[the study of adsorption in HSE06+D4 (starting from r2SCAN's structures)] monoclinic HgIn15O24 (space group P2/c), (110) face: adsorption energy of H by HSE06+D4 = -2.96 eV
[the study of adsorption in HSE06+D4 (starting from r2SCAN's structures)] orthorhombic barium titanate, (010) face: adsorption energy of H by HSE06+D4 = 0.07 eV
[the study of adsorption in HSE06+D4 (starting from r2SCAN's structures)] monoclinic W5ReSi12 (space group P2/m), (31-1) face: adsorption energy of H by HSE06+D4 = -0.71 eV, adsorption energy of Cl by HSE06+D4 = -1.61 eV, adsorption energy of H less that of Cl by HSE06+D4 = 0.90 eV
[the study of adsorption in HSE06+D4 (starting from r2SCAN's structures)] pyrite platinum pernitride, (100) face (remark: at this coverage): adsorption energy of H by HSE06+D4 = 0.26 eV
[the study of adsorption in HSE06+D4 (starting from r2SCAN's structures)] orthorhombic HfGe (space group Pnma), (210) face: adsorption energy of H by HSE06+D4 = -0.35 eV, adsorption energy of N by HSE06+D4 = -0.88 eV, adsorption energy of H less that of N by HSE06+D4 = 0.53 eV
[the study of adsorption in HSE06+D4 (starting from r2SCAN's structures)] Ni10Ir5OsTe32 (space group C2), (001) surface: adsorption energy of H by HSE06+D4 = -0.51 eV, adsorption energy of S by HSE06+D4 = 0.11 eV, adsorption energy of H less that of S by HSE06+D4 = -0.62 eV
[the study of adsorption in HSE06+D4 (starting from r2SCAN's structures)] rhombohedral Zr3Os2Hg2 (space group R3), (11-20) face: adsorption energy of H by HSE06+D4 = -1.47 eV
[the study of adsorption in HSE06+D4 (starting from r2SCAN's structures)] Li11Ti5O16 (space group P-1), (1-24) surface: adsorption energy of H by HSE06+D4 = -2.83 eV